Calculated properties

Compound	Symmetry	System	Method	Remark	Result
Al$_{3}$Y	P6$_{3}$/mmc	anti-site disordering, chemical long-range order 0.00 on a scale from 0 for random to 1 for ordered, stationary atoms, mean over directions	LDA + Kubo-Greenwood on PBEsol geometries	not checked against measurements; the lattice partly rebuilt itself on relaxing; a cell changed shape, which a film might not allow	residual resistivity 123 μΩ cm
rhenium-doped 2H-MoTe$_{2}$ (P63/mmc) at a doping concentration of 1.6×10²¹ cm⁻³ (12.5% of Mo sites)	-	bulk layered host, neutral dopants in periodic supercell geometry, lattice held at undoped r2SCAN+rVV10 values, site sym. mm2, w/o SOC	TASK on r²SCAN+rVV10 geometries	not checked against measurements; another form is close in energy, and other methods may prefer it	magnetic moment per dopant 0.99 μB; magnetic moment on Re 0.54 μB; magnetic moment on Re's neighbors -0.12 μB
h-BN	-	$\mathrm{Mg_{B}}$-$\mathrm{N_{B}}$ pair, at the measured lattice, charge -1, atom: Mg with 4 N at 1.89 to 2.24 Å, part of the defect	r²SCAN	-	Bader charge of Mg (ground state) 1.61 e
beta-Si3N4	P63/m	B on Si's site next to P on Si's site, charge +1, C1 symmetry, atom: the defect's P, with 4 N as neighbours	r²SCAN	the defect has a further local mode, which wasn't calculated	single-atom (Einstein) wavenumber (stiffest axis, with all other atoms held) 644 cm-1; single-atom (Einstein) wavenumber (middle axis, with all other atoms held) 625 cm-1; single-atom (Einstein) wavenumber (softest axis, with all other atoms held) 593 cm-1
an extra K atom in amorphous TiN	-	relaxed from the largest voids, mean over sites	RPBE on r²SCAN geometries	not checked against measurements; a learned potential made the glass; the glass settled further at some sites; an estimate, as the glass settled further at some sites	solution energy (against bulk K) 3.01 eV
GaN	-	$\mathrm{Ca_{Ga}}$-$\mathrm{Cd_{Ga}}$ pair, energetically preferred configuration in each charge state	HSE	the spin is unsure; a charge isn't stable at this strain; not checked against measurements	change in formation energy at +2% biaxial strain in the (001) plane (charge +1, Fermi level at the valence band top) -801 meV
AuAl$_{2}$	Fm-3m	vacancy-mediated migration of Hf, substituting for Al, as a complex with a vacant Al site	r²SCAN	-	Bader charge of Hf (at the transition state) 1.56 e; magnetic moment of Hf (at the transition state) 0 μB; relaxation volume (at the transition state) 3.0 Å³; shortest Hf-Al distance (at the transition state) 2.78 Å; shortest Hf-Au distance (at the transition state) 2.79 Å
polar orthorhombic HfO$_{2}$ (space group 29) with cation-site Sc at 6.25% and compensating O vacancies on 1.56% of the O sublattice	-	polar-phase (111) in-plane lattice, ε$_{∥}$ = -2%, this phase in its lowest-energy epitaxial orientation, single quasirandom Hf$_{30}$Sc$_{2}$O$_{63}$ supercell	r²SCAN+rVV10	not checked against measurements	energy relative to the polar Pca21 film -1.1 meV per formula unit
Al(C$_{2}$H$_{5}$)F$_{2}$ on Al-terminated D0₂₃-ZrAl$_{3}$(110)	-	-	rev-vdW-DF2	-	zero-point energy change on adsorption 0 eV; net Bader charge on the adsorbate -1.05 e; work function change on adsorption (one adsorbate per 1.47 nm²) 0.12 eV; highest harmonic wavenumber of the adsorbate 2961 cm-1
a-GaZnO (Ga:Zn = 5:1)	-	O atom (bonded to 2 Ga and 1 Zn; 2.78 Å from the defect) at an O vacancy with one H 3.9 Å away (charge -1; as H on metal; the missing O was bonded to 2 Ga and 2 Zn; the metals nearest to the vacant site are Ga at 1.4 Å, Ga at 1.7 Å, Ga at 2.1 Å, Ga at 3.0 Å and Ga at 3.6 Å)	r²SCAN	not checked against measurements; a learned potential made the glass; metals trap two of the electrons; without the cell's charged background, about 0.2 eV higher per unit of positive charge; with the core hole its sign may differ	initial-state O 1s binding-energy shift (relative to its element's mean in the defect-free film) -0.69 eV; initial-state O 1s binding-energy shift (relative to the same atom without the defect) 0.20 eV
interstitial hydrogen in amorphous indium antimony oxide (In:Sb = 5:1)	-	avg. over sites	HISS + transition-state theory with r²SCAN prefactors	a learned potential made the glass; not checked against measurements	log10 of the lowest-barrier hop's rate per second (charge +1, the proton moves to another O, at 100 °C) 4.0; log10 of the lowest-barrier hop's rate per second (charge +1, the proton moves to another O, at 250 °C) 6.5; log10 of the lowest-barrier hop's rate per second (charge +1, the proton moves to another O, at 400 °C) 8.0
β-Ga$_{2}$O$_{3}$	C2/m	$\mathrm{Li_{Ga}}$-$\mathrm{Li_{i}}$ pair, charge 0, spin 1/2, on the Ga site with 4 O at a mean 1.84 Å, about C1 symmetry, nucleus: Li with 3 O at 1.79 to 1.95 Å, 1 Li at 2.24 Å and 1 Ga at 2.49 Å, part of the defect, 3.14 Å from the atom with the most spin	DD-PBE0 on HSE06 geometries	a lower, rearranged state exists	isotropic ⁷Li hyperfine coupling a -0.04 MHz; axial ⁷Li hyperfine coupling b (A∥ = a + 2b) 0.78 MHz; net spin on the atom (in its Voronoi cell) 0.000 electrons
La$_{2}$Si$_{2}$O$_{7}$ (amorphous)	-	reaction La-O + HBr → La-Br + H-O of one molecule with one La-O bond, lanthanum–oxygen bond of 2.52 Å taken as representative, attacked lanthanum with 8 O neighbours, leaving oxygen bonded to 1 Si and 3 La at 96°, 113° and 125° to the bond, in the product	r²SCAN+rVV10	a learned potential made the glass; other bonds change too; the molecule falls apart with no barrier; the attacked bond doesn't fully break	distance from the attacked La to the leaving O 2.74 Å; distance from the attacked La to the molecule's Br 3.21 Å; distance from the molecule's Br to the transferred H 3.58 Å; distance from the leaving O to the transferred H 0.98 Å
CH$_{3}$CHNCH$_{3}$* → CH$_{3}$CNCH$_{3}$* + H* on the Al-terminated Ni$_{2}$Al$_{3}$(10-11) surface	-	-	harmonic transition-state theory on RPBE//rev-vdW-DF2	-	log10 of the forward rate constant in s⁻¹ (200 °C) 9.3; log10 of the forward rate constant in s⁻¹ (300 °C) 10.0; log10 of the forward rate constant in s⁻¹ (400 °C) 10.6; log10 of the backward rate constant in s⁻¹ (300 °C, per site at unit coverages) 10.7; log10 of the reaction probability per collision from the gas (300 °C) 0.0
GaAs	-	$\mathrm{Ta_{i}}$, N↑ − N↓ equivalent to 3 μB at q = +2 and 2 μB at q = +1	HISS	from an extrapolated curve; such barriers missed their lab check, and real ones can be far lower	classical capture barrier from the configuration-coordinate curves (electron capture at charge +2) 0.23 eV
polar orthorhombic (Pca21) Hf0.5Zr0.5O2 with Zn on 3.12% of the cation sites and compensating vacancies on 1.56% of the O sites	-	(111) film at -2% biaxial strain, one quasi-random Zr16Hf15ZnO63 cell, uniform polarization reversal with oxygen crossing the cation planes, through Pbcm	LDA	not checked against measurements	switching barrier 126.6 meV per formula unit; energy of the reversed state relative to the start, with the dopants left in place 0.8 meV per formula unit; spontaneous polarization (half the charge switched along c) 64.7 μC/cm²
CuAu-ordered Ga$_{0.5}$Al$_{0.5}$As	-	$\mathrm{Pd_{Al}}$, alloy with ordered site occupancies	HSE	less sure for a partly filled d or f shell	transition level above valence band (+1/0) 0.14 eV; transition level below conduction band (+1/0) 1.71 eV; transition level above valence band (0/-1) 0.80 eV; transition level below conduction band (0/-1) 1.04 eV; transition level above valence band (-1/-2) 1.40 eV; transition level below conduction band (-1/-2) 0.45 eV
antipolar orthorhombic (Pbca) Hf0.5Zr0.5O2 with N on 3.12% of the anion sites and compensating vacancies on 1.56% of the O sites	-	clamped to the polar phase's (111) plane at +2% biaxial strain, in its own lowest orientation, one quasi-random Hf16Zr16O61N2 cell	r²SCAN+rVV10	-	effective coordination number of N 3.8; mean bond length of N 2.144 Å
reaction Zr(cyclo[C(CH2)CHCHCHCH])* → Zr* + cyclo[C(CH2)CHCHCHCH]* on Si-terminated ZrSi2(021) (axes c < a < b)	-	-	harmonic transition-state theory on RPBE//rev-vdW-DF2	a much lower path may exist	log10 of the forward rate constant in s⁻¹ (200 °C) -14.8; log10 of the forward rate constant in s⁻¹ (300 °C) -9.9; log10 of the forward rate constant in s⁻¹ (400 °C) -6.5; log10 of the backward rate constant in s⁻¹ (300 °C, per site at unit coverages) 5.2
CH$_{3}$C(CH$_{3}$)NC(CH$_{3}$)N* on Al/Ni-terminated NiAl(110) precovered with 12.8 Al*/nm²	-	in-plane cell area 0.94 nm²	RPBE//rev-vdW-DF2	the same calculation in rev-vdW-DF2 missed its lab check on clean surfaces	formation energy (against CH4(g), NH3(g) and H2(g)) 6.01 eV; change in adsorption energy from the clean surface (positive if weaker) -0.75 eV
Cl dopant at the coincidence-matched Ru(0001)–Ti(0001) heterointerface	-	Γ = 1/1.01 atoms/nm², 16:13 interface supercell, twisted by 13.9°, Ti lattice strained 2.2% and 2.2%	RPBE	the same calculation in r2SCAN missed its lab check; an idealized interface, with no sites tried inside the Ti; a lower structure may exist; a lower, rearranged form isn't counted; the conductor would break within itself first	Rice-Wang change in the work of separation per solute atom (negative if embrittling) (solute on the Ti fracture surface) -5.65 eV
Ti$_{2}$AlN	P6$_{3}$/mmc	vacancy-mediated migration of Hf, substituting for Al, as a complex with a vacant Al site	RPBE on r²SCAN geometries	the same calculation in r2SCAN missed its lab check; an upper bound	activation energy of diffusion at a fixed vacancy concentration 0.74 eV
Pd2Si	P-62m	free-standing 0.55 nm thick (0001) film, 3 atomic layers, both faces Pd/Si-terminated and cut 1.75 Å above the next Pd/Si layer, 300 K, current along [1-100]	RPBE on rescaled r²SCAN geometries	not checked against measurements	ballistic conductance per width 5.50 G₀/nm; ballistic conductance per cross-sectional area 0.771 ×10¹⁵ S/m²; ratio to the bulk's ballistic conductance per area 2.18; ratio to the bulk's conductivity (at the same constant relaxation time) 1.47
formation of 2 NH$_{2}$* from N$_{2}$H$_{4}$* on Mo(321) at a precoverage of 3.0 (CH$_{3}$)$_{3}$CN nm⁻²	-	in-plane cell area 1.67 nm²	harmonic transition-state theory on RPBE//rev-vdW-DF2	the layer has a lower arrangement that the search missed; the layer rearranges into a higher form than its reference, and a lower one may exist; the search may have missed a lower arrangement of the layer; any barrier to entering the layer is left out	log10 of the reaction probability per collision from the gas (300 °C, if the layer doesn't block it) -3.1
AlN	-	$\mathrm{Zn_{Al}}$-$\mathrm{Zn_{Al}}$ pair, charge +1, spin 3/2, about Cs symmetry, nucleus: Al with 4 N at 1.88 to 1.89 Å, 3.73 Å from the atom with the most spin, mean of 2 alike	DD-PBE0 on HSE06 geometries	rough, as it's sensitive to the k-mesh; the isotropic part lacks core polarization	isotropic ²⁷Al hyperfine coupling a -6.50 MHz; axial ²⁷Al hyperfine coupling b (A∥ = a + 2b) 0.65 MHz
NbSi2	P6222	free-standing 0.79 nm thick (10-10) film, 11 atomic layers, both faces Si-terminated and cut 0.66 Å above the next Si layer, 300 K, current along [1-210], by projection on atomic spheres	r²SCAN	-	share of the ballistic conductance (layer 1 from the top, Si) 9.2 %; share of the ballistic conductance (layer 2 from the top, Si) 2.5 %; share of the ballistic conductance (layer 3 from the top, Nb) 23.1 %; share of the ballistic conductance (layer 4 from the top, Si) 2.4 %; share of the ballistic conductance (layer 5 from the top, Si) 1.9 %; share of the ballistic conductance (layer 6 from the top, Nb) 15.9 %
clean RuO$_{2}$(110) slab	-	etch step CH3Cl(g) → CH3 (on 1 Ru) + Cl (on 1 Ru) (CH3Cl breaking its C-Cl bond), surface area of 1.18 nm² per cell	RPBE//r²SCAN+rVV10	not checked against measurements; its electronic state is in doubt; r2SCAN+rVV10's magnetism here may be an artefact	adsorption energy before reaction (negative if bound) -0.15 eV; reaction energy (from the separated reactants to the product) 0.06 eV
the Σ3 (111)[1-10] symmetric tilt grain boundary in L12 Al3Sc	-	pulled along its normal at 0 K with the lateral lattice held, 40-site bicrystal 5.8 Å across at its narrowest with boundaries 12 Å apart	r²SCAN	not checked against measurements	change in the ideal tensile strength from the perfect crystal's (that being pulled the same way in its smallest cell) -10.2 %
a-InZnO (In:Zn = 1:1)	-	O atom (bonded to 2 In and 1 Zn; to 3 In and 1 Zn without the defect; 2.42 Å from the defect) at an O vacancy (charge +2; the missing O was bonded to 3 In and 1 Zn; nearest metals In at 2.0 Å, Zn at 2.2 Å, In at 2.4 Å, In at 2.5 Å and In at 3.5 Å)	HSE06 on r²SCAN geometries	such values missed their lab check; a learned potential made the glass	quadrupole coupling C_Q of ¹⁷O 4.63 MHz
Si-Si + O complex at a regular bond near the SiO$_{2}$/Si(001) interface	-	0.2 angstroms inside the SiO$_{2}$ (amorphous) from interface 2	HSE	one site in one model	net spin moment (charge state -2) 0.00 μB; length of the O atom's shortest bond, to Si (charge state -2) 1.582 Å; intrinsic atomic orbital (IAO) charge of the O atom (charge state -2) -0.96 e
hydroxylated monoclinic-phase HfO$_{2}$ (-111), OH site density 2.3 per nm² terminal plus 2.3 per nm² bridging	-	reaction O-W(NtBu)2(NMe2)* + H2O → O-W(NtBu)2(OH)* + HNMe2 (co-reactant's ligand exchange; following O-H* + W(NtBu)2(NMe2)2 → O-W(NtBu)2(NMe2)* + HNMe2; the grafted W is bonded to two O of the surface), A = 1.31 nm² per surface cell	RPBE//r²SCAN+rVV10	r2SCAN+rVV10 missed its lab check on barriers; a higher saddle may lie on the way; the barrier may be largely the molecule's release from another site	activation barrier (from the adsorbed state) 1.70 eV; transition-state energy (relative to the separated reactants) 1.15 eV; reverse barrier (from the adsorbed products) 1.62 eV
α-cristobalite SiO$_{2}$(101) with 4.9 Q3 silanols (single Si-OH) per nm²	-	reaction O-H* + ReF6 → O-ReF5* + HF (first ligand exchange), A = 1.63 nm² per surface cell	transition-state theory on HSE06-D3(BJ)//r²SCAN+rVV10 with a ωB97M-V cluster correction	r2SCAN+rVV10 missed its lab check on barriers	log10 of the rate of crossing the barrier in s⁻¹ (from the gas at 1 Torr, per free site, 100 °C) -3.4; log10 of the rate of crossing the barrier in s⁻¹ (from the gas at 1 Torr, per free site, 200 °C) -2.8; log10 of the rate of crossing the barrier in s⁻¹ (from the gas at 1 Torr, per free site, 300 °C) -2.3; log10 of the rate of crossing the barrier in s⁻¹ (from the gas at 1 Torr, per free site, 400 °C) -2.0; log10 of the rate constant of crossing the barrier in s⁻¹ (from the adsorbed state, 100 °C) 3.7; log10 of the rate constant of crossing the barrier in s⁻¹ (from the adsorbed state, 200 °C) 5.2